| crystal | case | theory | remark | HOMO level of the slab's upper half relative to vacuum [eV] | CBM of the slab's upper half vs. vacuum [eV] |
|---|---|---|---|---|---|
| rearranged configuration of clean monoclinic HfO<sub>2</sub>(001) after F-for-O substitution (11.4 O nm⁻², 2 F per O) | 1.05 nm² cell | r2SCAN+rVV10 | a rebuilt layer, which a real surface needn't reach | -7.95 | -2.87 |